When a Mo atom (bonded to 2 O at 2.16 to 2.27 Å and 9 Mo at 2.66 to 3.24 Å; bonded to the added O; in the electrode's outer plane) at interstitial O (1.5 Å outside the electrode's outer plane) in a stack of monoclinic HfO2(010) between Mo(110) electrodes is calculated with r2SCAN ΔSCF (remark: atoms' shifts narrowly missed their lab check; one small model of the interface), the Mo 3d CLS vs. the same atom with the defect absent is 0.22 eV.